DFT results

formula  symmetry  case  theory  remark  result  experiment
hexagonal magnesium germanium nitride (MgGeN₂)  P6̄m2  -  WC  doubtful: it includes the strain energy of another functional's geometry  energy of formation -0.4 eV/atom  -
NaMo3Se3  P63/m  -1.5% biaxial strain in the (11-20) plane, other dimensions held  PBE  -  mean distance to the nearest neighbour 2.722 Å; shortest distance from Na to its first shell of neighbours 3.220 Å; longest distance from Na to its first shell of neighbours 3.636 Å  -
WSeTe  P-3m1  +2% biaxial strain in the (0001) plane, other dimensions held  HSE06@PBE  -  theoretical band gap 1.0 eV  -
cubic lanthanum aluminate  -  -  HSE06  -  theoretical smallest direct gap 5.018 eV  LaAlO3 (perovskite, R-3c): band gap = 5.6 eV